Computed values

According to r²SCAN, an O atom (bonded to 3 In and 1 Ga; 2.53 Å from the defect) at an O vacancy (charge +2; the missing O was bonded to 3 In and 1 Ga; nearest metals In at 2.0 Å, In at 2.1 Å, Ga at 2.3 Å, In at 2.5 Å and Ga at 3.3 Å) in amorphous In-Ga-O with In:Ga = 1:1 (remark: such values missed their lab check; a learned potential made the glass) has a quadrupole coupling C_Q of ¹⁷O of -2.51 MHz and a field-gradient asymmetry η of 0.76.

According to r²SCAN, an O vacancy near the interface of amorphous Al2O3 on bixbyite In2O3(001) (0.0 Å into the amorphous Al2O3 from interface 2, at a site bonded to 2 Al + 2 In, Fermi level at the VBM of bixbyite In2O3, against O2 molecules) (remark: one site in one model; the defect moves or rebonds away from this site; not converged with the cell's size; not checked against measurements) has a formation energy (charge 0) of 4.82 eV.

At the r²SCAN on r²SCAN+rVV10 geometries level, one triplet O2 molecule in amorphous Y2Si2O7 (at one cell's bottleneck, in a ring of 2 Y, 4 Si and 6 O atoms, centred 1.34 Å from the nearest atom of the undisturbed glass, closest contact O to O 2.39 Å) (remark: not checked against measurements; a learned potential made the glass; bonds of the glass change; the search can miss sites where the gas takes an electron or reacts; a lower path may be missing) shows a barrier to permeation (highest point of the easiest path through the glass, relative to the free gas) of 2.66 eV and a barrier to diffusion (highest point of the easiest path through the glass, relative to the lowest site) of 2.21 eV.

At the PBEsol on HSE06 geometries level, Cr incorporated on the Ti sublattice in rutile TiO₂ (charge 0, spin 1, about C2 symmetry, nucleus: Cr with 6 O at 1.76 to 2.08 Å, part of the defect and with the most spin) (remark: transition-metal guests' couplings missed their lab check; the orbital term is left out, and may be large) shows an isotropic ⁵³Cr hyperfine coupling a of 25.7 MHz and an axial ⁵³Cr hyperfine coupling b (A∥ = a + 2b) of -8.95 MHz.

According to PBEsol + harmonic transition-state theory on rescaled r²SCAN geometries and vibrations, N migration by the interstitial mechanism in NbAl3 [I4/mmm] (in the slowest direction, along [001]) (remark: not checked against measurements) has a log10 of the diffusivity in m²/s (100 °C) of -24.4, a log10 of the diffusivity in m²/s (400 °C) of -16.0, a log10 of the diffusivity in m²/s (800 °C) of -12.1, an activation energy of diffusion (Arrhenius slope at 400 °C) of 1.39 eV and a log10 of the diffusion prefactor D0 in m²/s (400 °C) of -5.6.

According to r²SCAN+rVV10 on rescaled rev-vdW-DF2 geometries, Si/Ti-terminated TiSi(210) with O in a subsurface interstitial position (axes b < c < a, the most weakly bound atom of an adsorbed layer of 10.3 O atoms/nm² (10 per cell), with the others left on the surface, most stable site up to 2.15 Å deep) (remark: the same calculation in rev-vdW-DF2 missed its lab check on pure metals) has an energy relative to O on the surface of -0.29 eV.

According to r²SCAN, a vacancy of S in zinc-blende ZnS [F-43m] (charge -2, atom: Zn with 1 Zn at 2.41 Å and 3 S at 2.44 to 2.72 Å, 1.9 Å from the defect) (remark: the vacancy's electrons may be shared out unevenly) has a Bader charge of Zn (ground state) of 0.52 e and a change in the Bader charge of Zn (from the perfect crystal) of -0.42 e.

At the HSE06 (relaxed in HSE06) + transition-state theory with r²SCAN prefactors level, H at an interstitial site in amorphous In-Ga-Zn oxide (In:Ga:Zn = 1:3:6 at. ratio) (structure 6, 154 atoms per cell) (remark: a learned potential made the glass; the activation energy is too high, to judge by measurements) shows a log10 of the diffusivity's Arrhenius prefactor in cm²/s (charge +1, 100 to 400 °C) of -1.7.